When the aqueous cleavage of the In-As bond of In(OH)2(H2O)-AsH2 (a cluster model of InAs) by OH⁻ (1 further explicit water, etchant at 1 mol/L, hydrolysis) is calculated with r²SCAN-D4/SMD//B3LYP-D4 (remark: this method missed its lab check; the metal has fewer neighbors than in many solids, so may react far more easily than its film; the metal may hold too few waters; with so few waters the barrier may be far off; ωB97M-V's barriers on metals are below measured ones), the Gibbs free energy of activation ΔG‡ at 25 °C for the greatest climb from the reactants or any previously reached minimum is 104.9 kJ mol⁻¹ and the common logarithm of the transition-state theory (TST) rate per bond per second in 1 molar etchant at 25 °C is -5.6.
We ran harmonic transition-state theory on RPBE//rev-vdW-DF2 on the reaction SiH2I2* → SiH2I* + I* on Si-terminated tetragonal MoSi2(112) precovered with 14.5 F per nm² (1.24 nm² cell) (remark: the layer has a lower arrangement that the search missed; the surface itself rearranges; the layer rearranges into a higher form than its reference, and a lower one may exist; may include a further rebuilding of the surface; only an estimate, as no saddle converged) and found that its log₁₀ of the reaction probability per gas-surface collision at 300 °C, without blocking by the layer is -56.4.
We ran r²SCAN+rVV10 on the band of the rock of CH3 bonded to Ge (mixed with the scissor of GeH2 bonded to C and Si; the higher in wavenumber of 2 such; one mode per cell) at the reacting site after the step GeH3CH3(g) → GeH2CH3* + H* (at the two atoms of one dimer (bare Si and bare Si)) on bare Si(001)-2×1 (cell area 2.4 nm²) (remark: the product may have lower forms) and found that its relative weight of the specified vibration in the band is 57 %.
When a tin–hydrogen defect pair (Sn_Ga–Hᵢ) in GaAs (charge +1, spin 1/2, about C3v symmetry, nucleus: As with 1 H at 1.56 Å, 3 Ga at 2.48 Å and 1 Sn at 2.95 Å, 2.95 Å from the atom with the most spin) is calculated with DD-PBE0 on HSE06 geometries (remark: this charge is never the stable one; the isotropic part lacks core polarization), the A_iso(⁷⁵As) is 390 MHz and the ⁷⁵As anisotropic hyperfine constant b (A∥ = a + 2b) is -11.1 MHz.
We ran HSE on a chlorine–yttrium defect pair (Cl_O–Y_Al) in sapphire (Al₂O₃) (charge 0, spin 1/2, about C1 symmetry, nucleus: O with 4 Al at 1.86 to 1.99 Å, 3.13 Å from the atom with the most spin) (remark: this charge is never the stable one) and found that its atomic p spin population ρ_p (PAW sphere) is 0.009 electrons.
We ran r²SCAN on interstitial O at the 104° (2 3̄ 5)/(1̄ 0 1̄) asymmetric grain boundary in MnP-type NiSi (site 49 of 156, sorted from most to least stable with an ML potential, 0.79 solute atoms nm⁻²) (remark: not checked against measurements; may depend on the cell's size) and found that its segregation energy relative to the most stable site in bulk NiSi (negative if bound) is -0.79 eV.
When N2H4 adsorbed on Mo(321) precovered with 2.7 CH2CHCH2 per nm² (1.11 nm² cell) is calculated with rev-vdW-DF2 (remark: the layer rearranges into a higher form than its reference, and a lower one may exist), the net atoms-in-molecules (AIM) charge of the adsorbate is 0.00 e, the Δφ on adsorption is -0.76 eV and the maximum harmonic vibrational wavenumber of the adsorbate is 3378 cm-1.
When Ir on Al's site in wurtzite AlN in P63mc (charge 0, spin 1, about C3v symmetry) is calculated with r²SCAN on HSE06 geometries, the summed spin population Σρ(Al) is 0.15 electrons, the summed spin population Σρ(Ir) is 1.19 electrons and the summed spin population Σρ(N) is 0.67 electrons.
We ran LDA on wurtzite-structure Zn₀.₆₇Mg₀.₃₃O with 4.17% of its cation sites occupied by Be (fully relaxed Zn₃₀Mg₁₆Be₂O₄₈ supercell, one special quasi-random structure) (remark: not checked against measurements) and found that its unit-cell parameter a is 3.182 Å and its c lattice parameter is 5.083 Å.
When oxygen vacancy with incorporated sulfur near the interface between amorphous Al₂O₃ and the amorphous SiO₂ beneath it (in the amorphous Al₂O₃, 0.6 Å away from interface 1) is calculated with HSE (remark: one site in one model; the glass itself may hold the carrier; includes a wider rearrangement of the stack; its depth differs with its charge; this method missed its lab check), the (+3/+2) charge transition level above the VBM of amorphous Al₂O₃ is 0.32 eV.
When a Ga atom (bonded to 5 O at 1.82 to 2.20 Å) in amorphous Ga2O3 (defect-free, quenched sample 8) is calculated with r²SCAN with semicore states (remark: such values missed their lab check; a learned potential made the glass), the ⁷¹Ga quadrupolar coupling constant C_Q is -28.4 MHz.
When a Ga atom (bonded to 4 O; to 5 O without the defect; 1.76 Å from the defect) at an O vacancy (charge 0; the missing O was bonded to 2 Ga and 1 Zn; nearest metals Ga at 1.4 Å, Zn at 1.7 Å, Ga at 1.8 Å, Zn at 3.3 Å and Ga at 3.5 Å) in amorphous gallium zinc oxide with an atomic Ga:Zn ratio of 2:1 is calculated with LAK on r²SCAN geometries (remark: such values missed their lab check; a learned potential made the glass), the ⁷¹Ga quadrupolar coupling constant C_Q is -8.5 MHz.